Computed values

Calculations on VHfS<sub>2</sub>Se<sub>2</sub> in #12 with rev-vdW-DF2 yield a density of states within about 0.2 eV of the Fermi level of 0.477 states/eV per atom, a spin polarisation near the Fermi level of 77.26 % and a largest spin moment on one atom of 1.081 μB.
With r2SCAN meta-GGA, we obtain for D1a MoNi<sub>4</sub> (+1% equibiaxial strain in (110)) a density of states within about 0.2 eV of the Fermi level of 1.000 states/eV per atom, an energy relative to the unstrained cell of 2.277 meV/atom and a mean in-plane stress, positive in tension of 3.295 GPa.
With DFT (PBEsol), we obtain for IrCo4 in C2/m (-2.4% uniaxial strain along [100]) a density of states within about 0.2 eV of the Fermi level of 1.524 states/eV per atom, a spin polarisation near the Fermi level of -15.92 %, a largest spin moment on one atom of 1.461 μB and a uniaxial stress, positive in tension of -9.624 GPa.
Calculations on PdPb<sub>4</sub> in #68 with DFT-LDA (remark: doubtful) yield a density of states within about 0.2 eV of the Fermi level of 0.390 states/eV per atom.
Calculations on VZnCd<sub>2</sub>Al<sub>3</sub> in #12 with r2SCAN meta-GGA yield a density of states within about 0.2 eV of the Fermi level of 0.304 states/eV per atom.
With HSE06 hybrid DFT, we obtain for Hf<sub>2</sub>FeIr<sub>2</sub>CoGa<sub>2</sub> in #115 a density of states within about 0.2 eV of the Fermi level of 0.125 states/eV per atom, a spin polarisation near the Fermi level of 92.66 %, a shear modulus (Hill average) of 100.1 GPa, a Young's modulus (Hill average) of 257.6 GPa, an elastic constant C11 of 348.7 GPa and an elastic constant C12 of 104.7 GPa.
Calculations on AuCuAgSn in #40 (same cell size and shape as AuCuNiSn) with DFT (PBEsol) yield a density of states within about 0.2 eV of the Fermi level of 0.252 states/eV per atom.
Calculations on Ba2CoAuN in P4/mmm with vdW-DF-cx yield a density of states within about 0.2 eV of the Fermi level of 0.475 states/eV per atom.
Calculations on TaNb<sub>2</sub>Mo<sub>3</sub> in #10 (-1% equibiaxial strain in (001)) with r2SCAN meta-GGA yield a density of states within about 0.2 eV of the Fermi level of 0.644 states/eV per atom, an energy relative to the unstrained cell of 2.578 meV/atom and a mean in-plane stress, positive in tension of -2.115 GPa.
Calculations on SrIrPd in Imma with DFT (PBEsol) yield a density of states within about 0.2 eV of the Fermi level of 0.573 states/eV per atom, a shear modulus (Hill average) of 56.38 GPa, a Young's modulus (Hill average) of 147.6 GPa, a Poisson's ratio (Hill average) of 0.309, a longitudinal speed of sound in a polycrystal of 4.258 km/s and a transverse speed of sound in a polycrystal of 2.239 km/s.
With HSE06 hybrid DFT, we obtain for Ba2ScAuS6 in Fm-3m a density of states within about 0.2 eV of the Fermi level of 0.249 states/eV per atom.
With MS2, we obtain for Nb3B4 in Immm (+0.8% biaxial strain in the (010) plane) a density of states within about 0.2 eV of the Fermi level of 0.291 states/eV per atom.
With DFT (PBEsol), we obtain for NbFe<sub>2</sub>Ni<sub>5</sub> in #139 (same cell size and shape as CrFe<sub>2</sub>Ni<sub>5</sub>) a density of states within about 0.2 eV of the Fermi level of 0.870 states/eV per atom, a spin polarisation near the Fermi level of -61.54 %, a shear modulus (Hill average) of 111.1 GPa, a Young's modulus (Hill average) of 294.4 GPa, an elastic constant C11 of 455.6 GPa and an elastic constant C12 of 136.9 GPa.
Calculations on TiNi<sub>4</sub>Al<sub>5</sub> in #123 (-2% equibiaxial strain in (001)) with DFT (PBEsol) yield a density of states within about 0.2 eV of the Fermi level of 0.508 states/eV per atom, an energy relative to the unstrained cell of 6.634 meV/atom and a mean in-plane stress, positive in tension of -3.574 GPa.
Calculations on Pd<sub>4</sub>Ag<sub>5</sub> in #12 (+1.5% equibiaxial strain in (001)) with DFT (PBEsol) yield a density of states within about 0.2 eV of the Fermi level of 0.383 states/eV per atom, an energy relative to the unstrained cell of 3.784 meV/atom and a mean in-plane stress, positive in tension of 2.494 GPa.
With r2SCAN meta-GGA, we obtain for Ta<sub>8</sub>In in #139 a density of states within about 0.2 eV of the Fermi level of 0.918 states/eV per atom.